First-principles data

Q: What does transition-state theory with Eckart tunneling on PBE0-D3(BJ)//ωB97X-D3(BJ) give for the gas-phase addition MoO2(acac)2 + SiH2Cl2 → MoO(SiH2ClO)(acac)2Cl (acac: acetylacetonate) (remark: not checked against measurements; part of the path wasn't followed, so the barrier may be higher; may be far slower at low pressure)?
A: The log₁₀ of the rate coefficient in cm³ molecule⁻¹ s⁻¹ at 100 °C in the high-pressure limit is -23.3, the log₁₀ of the rate coefficient in cm³ molecule⁻¹ s⁻¹ at 200 °C in the high-pressure limit is -21.8, the log₁₀ of the rate coefficient in cm³ molecule⁻¹ s⁻¹ at 300 °C in the high-pressure limit is -20.8 and the log₁₀ of the rate coefficient in cm³ molecule⁻¹ s⁻¹ at 400 °C in the high-pressure limit is -20.1.

Task: estimate the transition-state theory on r2SCAN+rVV10 result for the reaction AsH3(g) + CH3* → AsH2* + CH4(g) (exchange with a surface group; the molecule's H atom bonds to the surface group's C atom, and the rest of the molecule stays on the surface) at a surface Ga atom on otherwise clean GaP(110) (a neighbouring P bears H, 1.25 nm² cell) (remark: not checked against measurements).
Answer: log10 of the barrier-crossing rate in s⁻¹ per vacant site from the gas phase at 400 °C and 1 Torr -0.3, log10 of the barrier-crossing rate in s⁻¹ per vacant site from the gas phase at 550 °C and 1 Torr 0.0, log10 of the barrier-crossing rate in s⁻¹ per vacant site from the gas phase at 700 °C and 1 Torr 0.3, log_10 k(400 °C) for barrier crossing by the adsorbed reactant (k in s⁻¹) 4.6, log_10 k(550 °C) for barrier crossing by the adsorbed reactant (k in s⁻¹) 5.9 and log_10 k(700 °C) for barrier crossing by the adsorbed reactant (k in s⁻¹) 6.8

Q: What does r2SCAN meta-GGA give for an O atom (bonded to 1 In, 1 Ga and 1 Zn; 2.05 Å from the defect) at interstitial H (charge +1; as a hydroxyl; nearest metals Ga at 2.5 Å, Zn at 2.5 Å, Zn at 2.6 Å, In at 2.8 Å and Ga at 3.0 Å) in amorphous In-Ga-Zn-O (In:Ga:Zn = 1:2:1) (remark: such values missed their lab check; a learned potential made the glass; the sign means little, as η is near 1)?
A: The oxygen-17 quadrupolar coupling C_Q is 4.90 MHz and the electric-field-gradient (EFG) asymmetry η is 0.96.

Q: What does r2SCAN ΔSCF on r2SCAN+rVV10 geometries give for a C atom (in CO; bonded to O, and to N and Ga of the surface) of reacted CO (turned into CH2NO (with NH2 from the slab, on Ga)) on GaN(10-10) surface with every topmost Ga capped by one NH2 and every topmost N by one H (at a coverage of 1.01/nm²) (remark: its lab check passed, but had no case like this; other products may be lower; less sure, as electrons probably drifted into a level that the hole pulls down)?
A: The EB(C 1s) (adsorbate-free surface E_vac = 0, calibrated to one experimental line) is 291.02 eV.

Q: What does HSE06 hybrid DFT give for Sb_Hf in HfZrO4 (hafnium zirconate) (space group No. 7) (M_tot = 1 μ_B at q = -2, M_tot = 0 μ_B at q = -3, metastable state at q = -3) (remark: one charge is never the lowest (negative U); the same atoms are lower as another defect)?
A: The ΔQ (-2/-3) is 5.88 amu^½ Å and the largest atom displacement on changing charge state, -2/-3 is 0.44 Å.

Task: estimate the RPBE ΔSCF on r2SCAN+rVV10 geometries result for a Cl atom (in Cl4Ta; bonded to Ta, and to Cu of the surface; one of 3 alike) of the adsorbed product of the step TaCl5 → TaCl4* + Cl* on clean (111) surface of copper (at a coverage of 1.14/nm²) (remark: not checked against measurements; the product may have lower forms).
Answer: ΔEB(Cl 2p3/2) + Φ(adsorbate-free surface), relative to the average over 5 Cl bonded to Ta in gaseous TaCl5 -2.57 eV

Task: estimate the DD-r2SCAN result for N on O's site next to a vacancy of O in monoclinic HfO2 (space group P21/c) (on the O site with 3 Hf neighbours at a mean 2.08 Å and the O site with 3 Hf neighbours at a mean 2.08 Å, net spin 0 μB at charge +3 and 1 μB at charge +2, in a metastable form at charge +2) (remark: one charge is never the lowest (negative U)).
Answer: ΔQ (+3/+2) 3.63 amu^½ Å and largest atom displacement on changing charge state, +3/+2 0.22 Å

Task: estimate the rev-vdW-DF2 result for the band of the torsion of OH bonded to Si (one mode per cell) at the reacting site after the step O-H* + HfCl4 → O-HfCl3* + HCl on amorphous SiO2 with a surface OH density of 4.1 nm⁻² (lateral cell size 1.5 nm²) (remark: such values missed their lab check in r2SCAN+rVV10; one small patch, and a learned potential made the glass; the product may have lower forms; less sure, as it couples to atoms that were held).
Answer: harmonic wavenumber 420 cm-1

Q: What does r2SCAN meta-GGA give for an O atom (bonded to 2 In and 1 Ga; 2.51 Å from the defect) at interstitial H (charge -1; as a hydroxyl; nearest metals In at 2.5 Å, Ga at 2.7 Å, In at 2.8 Å, In at 2.8 Å and In at 3.1 Å) in amorphous ternary oxide containing indium and gallium in a mole ratio of 3 to 1 (remark: such values missed their lab check; a learned potential made the glass; metals trap two of the electrons, and in HSE06 such forms are almost never as stable as charge +1)?
A: The oxygen-17 quadrupolar coupling C_Q is 6.02 MHz and the electric-field-gradient (EFG) asymmetry η is 0.10.

Q: What does r2SCAN meta-GGA give for vanadium on the silicon site in sinoite (disilicon dinitride oxide) (charge +1, atom: Si with 1 O at 1.61 Å and 3 N at 1.71 to 1.76 Å, 3.0 Å from the defect)?
A: The QTAIM atomic charge of Si in the ground state is 3.13 e and the defect-induced change in the Bader charge on silicon is 0.00 e.

Task: estimate the HSE06 hybrid DFT result for a Si dangling bond (backed by one Ge, one O and one Si) with added SH near the interface of HfO2/SiO2 on Si0.5Ge0.5(001) strained to Si (0.6 Å into the Si0.5Ge0.5 from interface 1, its upper (001) face against SiO2) (remark: one site in one model; the site was built around H, so may be tight; a lower structure may be missing; not checked against measurements).
Answer: passivation reaction energy (negative if exothermic) exchanging atoms with orthorhombic S8 and H2 molecules (Fermi level at mid-gap of Si0.5Ge0.5) -1.41 eV and ΔE_pass for H2S → 1/2 H2 passivation (exothermic < 0), EF at midgap of Si0.5Ge0.5 -0.98 eV

Task: estimate the DD-PBE0 on HSE06 geometries result for the Hf_Zr-Cl_O associate in monoclinic zirconium(IV) oxide (charge 0, spin 1/2, on the O site with 3 Zr at a mean 2.09 Å, about C1 symmetry, nucleus: Zr with 7 O at 2.03 to 2.32 Å, 4.02 Å from the atom with the most spin) (remark: hardly checked against measurements for such a metal; much of the isotropic part may be the PAW potential's error; the isotropic part is numerically unsure by about 3 MHz; the orbital term is left out, and may be large; the isotropic part lacks core polarization).
Answer: isotropic hyperfine parameter a for zirconium-91 5.49 MHz

Task: estimate the PW6B95-D3(BJ)//ωB97X-D3(BJ) result for the vapor-phase conversion of RuCl4 and CH3 into RuCl3 and CH3Cl by an abstraction mechanism (remark: the same calculation in ωB97M-V missed its lab check on activation energies; a ground state's spin is unsure).
Answer: ΔH‡(298 K) from separated reactants on the quartet surface -43.3 kJ mol⁻¹

Task: estimate the optB86b-vdW on r2SCAN geometries result for Cd on Si's site in NiSi (space group Pnma) (remark: not checked against measurements).
Answer: dissolution energy of Cd with elemental bulk Cd and Si as reference states 1.45 eV

Q: What does HSE06 hybrid DFT give for the Y_Hf-Y_Hf associate in HfSiO4 (hafnium(IV) silicate) (space group No. 141) (charge 0, spin 1, about C2h symmetry, nucleus: Si with 4 O at 1.59 to 1.68 Å, 1.68 Å from the atom with the most spin, mean of 2 alike) (remark: the isotropic part lacks core polarization)?
A: The ²⁹Si principal hyperfine coupling constant (smallest in magnitude) is 13.3 MHz, the ²⁹Si principal hyperfine coupling constant (intermediate in magnitude) is 14.6 MHz and the largest-magnitude principal value of the ²⁹Si hyperfine tensor is 15.6 MHz.

Task: estimate the TASK on r2SCAN geometries result for Sn-doped InAlP2 (P-4m2, 3.12% of Al sites substituted, 3.4×10²⁰ cm⁻³) (ordered alloy supercell, periodic charge-neutral doping, pristine r2SCAN lattice constants, SOC not included) (remark: not checked against measurements).
Answer: Sn character of the CBM 1.3 % and CBM spin splitting (minority − majority) 0.010 eV